Simulation summary

1. tetragonal BaO6SnZr2 [I-42m, No. 121]: HSE06@PBE calculated minimum direct energy gap 3.703 eV
2. monoclinic AlAsGa4PSb3 [Cm, No. 8], +3% uniaxial strain parallel to [001]: PET-MAD-S 1.6+D3(BJ) (machine-learned potential) strain energy per atom 7.587 meV per atom, σ (uniaxial, tension positive) 3.204 GPa
3. InGaPAs [P-4m2]: LDA (remark: without LO-TO splitting) highest optical phonon frequency at Γ 349 cm⁻¹
4. tetragonal BaCrSb2 [I4/mmm, No. 139], pressure: 4 GPa: CHGNet 0.3.0 (machine-learned potential) average volume per atom 27.5 A^3/atom